{"compound": "AlCu2GaSe4", "space_group": "I-42m", "method": "DFT-HSE06", "volume [Å³ per atom]": 22.0}
{"compound": "RbRhTe2", "space_group": "R-3m", "method": "M11-L", "remark": "doubtful", "hole mass (harmonic mean over directions) [m_e]": 0.926}
{"compound": "CuHf2V3", "space_group": "R-3m", "system": "on the lattice of Hf2V3Pt", "method": "HSEsol+SOC", "theoretical band gap [eV]": 0.00}
{"compound": "CuTe2Y", "space_group": "P-3m1", "method": "WC", "energy of formation [eV per atom]": -0.83}
{"compound": "CdGe2P4Pb", "space_group": "I-4", "method": "HSEsol", "theoretical band gap [eV]": 0.00}
{"compound": "N5ScY4", "space_group": "I4/m", "method": "DFT-PBEsol", "energy of formation [eV per atom]": -1.85}
{"compound": "FeZr2", "space_group": "Cmcm", "method": "HSE12s", "remark": "doubtful: it relaxed to a cell whose proportions differ from the given one's by over 8%", "net moment [μB per atom]": 0.91}
{"compound": "Ba2O6PbPt2Sr", "space_group": "Cm", "system": "+1.6% biaxial strain in the (010) plane, other dimensions held", "method": "DFT-HSE06", "mean distance to the nearest neighbour [Å]": 2.210, "shortest distance from O to its first shell of neighbours [Å]": 2.019, "longest distance from O to its first shell of neighbours [Å]": 2.075}
{"compound": "BiHfMg", "space_group": "P4/nmm", "method": "DFT-PBEsol", "volume [Å³ per atom]": 23.4}
{"compound": "Mo2Nb3Ru2", "space_group": "R-3m", "method": "r²SCAN+SOC", "volume [Å³ per atom]": 15.9}
{"compound": "Cd2ZnSe3", "space_group": "P3m1", "method": "DFT-r2SCAN", "density [g/cm³]": 5.455, "mean distance to the nearest neighbour [Å]": 2.552, "lattice constant a [Å]": 4.215, "lattice constant c [Å]": 10.43, "mean distance from the Se site to its 4 nearest neighbours [Å]": 2.592}
{"compound": "Ge5SiSn2", "space_group": "P3m1", "system": "+1.5% uniaxial strain along [0001]", "method": "DFT-r2SCAN", "volume [Å³ per atom]": 25.7}
{"compound": "MgBi2O6", "space_group": "P42/mnm", "system": "+0.5% biaxial strain in the (001) plane", "method": "DFT (LDA)", "volume [Å³ per atom]": 12.8}
{"compound": "As2Ga3In2P3", "space_group": "R3m", "method": "PET-OMAD-S (machine-learned potential)", "bulk modulus [GPa]": 66}
{"compound": "Be3HgS3Se", "space_group": "R3m", "system": "-2% uniaxial strain along [11-20]", "method": "DFT-PBEsol", "remark": "doubtful", "static permittivity": 10.7}
{"compound": "Al2CaO6Ti", "space_group": "R3", "method": "DFT-r2SCAN", "energy of formation [eV per atom]": -3.28}
{"compound": "Co2SbAsS2", "space_group": "P21", "system": "+3% uniaxial strain along [001]", "method": "PET-OMat-S+D3(BJ) (machine-learned potential)", "energy relative to the unstrained cell [meV/atom]": 10.81, "uniaxial stress, positive in tension [GPa]": 7.514}
{"compound": "AsBiOSr4", "space_group": "I4mm", "method": "DFT-HSE06", "theoretical smallest direct gap [eV]": 1.758}
{"compound": "BaPt3Cu2", "space_group": "P6/mmm", "method": "AM05", "energy of formation [eV per atom]": -0.45}
{"compound": "CoZr3", "space_group": "Cmcm", "system": "+2.25% shear strain between [010] and [001]", "method": "DFT-r2SCAN", "lowest optical phonon at the zone centre (negative if imaginary) [cm⁻¹]": 66.51}
{"compound": "CuTi2V3", "space_group": "R-3m", "method": "HSE12", "density of states within about 0.2 eV of the Fermi level [states/eV per atom]": 0.745}
{"compound": "KNb2O6Rb", "space_group": "R3m", "method": "M11-L", "remark": "doubtful", "hole mass (harmonic mean over directions) [m_e]": 1.839}
{"compound": "LaIn2Al", "space_group": "P4/mmm", "method": "PET-OMAD-S (machine-learned potential)", "bulk modulus [GPa]": 66}
{"compound": "Lu2In", "space_group": "P63/mmc", "system": "on the lattice of Y2In", "method": "DFT-HSE06", "density of states within about 0.2 eV of the Fermi level [states/eV per atom]": 0.742}